Q: What does RPBE//rev-vdW-DF2 give for SiH2Cl2 adsorbed on Si-terminated C54-TiSi2(111) precovered with 3.9 (Cp) per nm² (1.82 nm² cell) (remark: the same calculation in rev-vdW-DF2 missed its lab check on clean surfaces; the layer has a lower arrangement that the search missed)?
A: The adsorption energy (negative if bound) is 0.21 eV.

Task: estimate the optB86b-vdW on r2SCAN geometries result for vacancy-assisted cadmium migration in rhodium silicide (RhSi) [Pnma] (on Si's site, paired with a vacancy of Si, axes b < a < c) (remark: not checked against measurements).
Answer: solute-vacancy binding energy (positive if they attract) 0.42 eV

Task: estimate the optB88-vdW//rev-vdW-DF2 result for cyclo[CH(SiI3)CHCHCHCH]* → cyclo[CH(SiI2)CHCHCHCH]* + I* on the Mo/Si-terminated tetragonal MoSi2(110) surface (remark: the same calculation in rev-vdW-DF2 missed its lab check; an earlier saddle may be higher).
Answer: activation barrier from the adsorbed reactant 0.27 eV and energy of the transition state relative to the gas-phase reactant -2.76 eV

Task: estimate the RPBE//r2SCAN+rVV10 result for the etch step FNO(g) → F (held as an anion, near the surface but with no covalent bond to it) + NO (near the surface, with no covalent bond to it), with none of the surface's bonds parted, where the NO is held as a cation (the first reaction of FNO near the Si-Si back bond of (*Si)2(*SiCl)SiCl) on Cl-terminated Si(100)-(2×1) (one Cl per dimer atom) (1.18 nm² cell) (remark: r2SCAN+rVV10 missed its lab check on barriers; a lower path may exist; another bond may react more easily; the saddle may be that of another motion).
Answer: activation barrier (from the adsorbed state) 0.01 eV, transition-state energy (relative to the separated reactants) 0.61 eV, reverse barrier 0.05 eV and overall barrier (largest rise from any state to a later one) 0.61 eV

Q: What does r2SCAN give for a Ga atom (bonded to 4 O; 3.80 Å from the defect) at an O vacancy holding two H (charge +2; as one H on metal and a hydroxyl; the missing O was bonded to 2 Ga and 1 Zn; nearest metals Ga at 1.8 Å, Ga at 2.1 Å, Zn at 2.5 Å, Ga at 2.9 Å and Ga at 3.1 Å) in amorphous Ga-Zn oxide (Ga:Zn = 5:1) (remark: not checked against measurements; a learned potential made the glass; without the cell's charged background, about 0.2 eV higher per unit of positive charge; with the core hole its sign may differ)?
A: The initial-state Ga 1s binding-energy shift (relative to its element's mean in the defect-free film) is 0.10 eV and the initial-state Ga 1s binding-energy shift (relative to the same atom without the defect) is 0.05 eV.

Task: estimate the rev-vdW-DF2 on r2SCAN+rVV10 geometries result for one Ne atom in TiSi2O6 (amorphous) (at one cell's lowest site, centred 2.91 Å from the nearest atom of the undisturbed glass, closest contact Ne to O 3.11 Å) (remark: not checked against measurements; a learned potential made the glass; bonds of the glass change; counted from a lower form of the glass).
Answer: solution energy (from the free gas, negative if bound) -0.12 eV

Task: estimate the ωB97X-D3(BJ) result for the vapor-phase conversion of CoCl2 into Co(SiH3)2Cl2 via Si2H6 oxidative addition (remark: a species has a lower, rearranged form; the bond is only partly broken in the product; a species is a high-lying doublet, not what would really form).
Answer: Si-Si distance (broken bond, in the product) 2.75 Å, Si-Si Mayer bond order (broken bond, in the product) 0.24, Co-Si distance (new bond in the product) 2.26 Å, Co-Si Mayer bond order (new bond in the product) 0.73 and Hirshfeld charge on the Co in the product 0.11 e

Q: What does LDA give for a 6-layer stack of BN in Ab Bc Ca Ab Ca Ab stacking (sites lettered from the bottom, anions in capitals) (remark: not checked against measurements)?
A: The valence band maximum relative to the vacuum above is -5.690 eV and the conduction band minimum relative to the vacuum above is -1.842 eV.

Task: estimate the RPBE//rev-vdW-DF2 result for the reaction CH3CH2OH* + F* → CH3CH2O* + HF* on Ru(0001) precovered with 11.8 F per nm² (1.02 nm² cell) (remark: not checked against measurements; an adsorbed state may be short-lived).
Answer: reaction energy (each species adsorbed separately) 0.28 eV

Q: What does HSE06 on r2SCAN geometries give for c-BN:O (F-43m) with O_N on 3.12% of N sites, 2.7×10²¹ cm⁻³ (periodic array of neutral dopants, at the undoped r2SCAN lattice, no spin-orbit coupling) (remark: this method missed its lab check; the mass is rough, as the band is strongly mixed)?
A: The optical effective mass of the electrons is 0.434 m_e and the unscreened plasma energy is 2.91 eV.

Q: What does r2SCAN give for an N dangling bond (backed by two Si and one Ga) with added H near the interface of Si3N4 on the polar faces of Al0.25Ga0.75N (1.3 Å into the amorphous Si3N4 from interface 1, the metal face, (0001), of Al0.25Ga0.75N against Si3N4) (remark: one site in one model; a lower structure may be missing; not checked against measurements)?
A: The binding energy (positive if bound) relative to interstitial H 5.7 Å into the amorphous Si3N4 (Fermi level at mid-gap of Al0.25Ga0.75N) is 1.33 eV.

Q: What does r2SCAN ΔSCF on r2SCAN+rVV10 geometries give for a C atom (bonded to 3 H and N; one of 3 alike) of intact adsorbed NMe3 on clean Co(0001) surface (coverage 1.19 per nm²) (remark: its lab check passed, but had no case like this)?
A: The core-level C 1s binding energy (from the Fermi level, calibrated to one measured line) is 285.59 eV.